DFT results

Crystal	experiment	Theory	E_form [eV/atom]
wadsleyite-type zinc silicate	Zn2SiO4 (willemite, R-3): formation enthalpy -1636.5 kJ/mol (298 K)	r²SCAN+rVV10	-2.23